Simulation summary

Within DFT-r2SCAN, BaSr2Nb6F20 (Cc) is found to have a volume of 16.5 Å³/atom.

Within DFT-r2SCAN, C3Li2Mg (P-4n2) is found to have a volume of 10.8 Å³/atom.

Au2Ir4KSc5 (P4/mmm) was studied in DFT-PBEsol, where its volume equals 18.1 Å³/atom.

Within r²SCAN+D4, AuF31Ge16 (P1) is found to have a volume of 16.1 Å³/atom.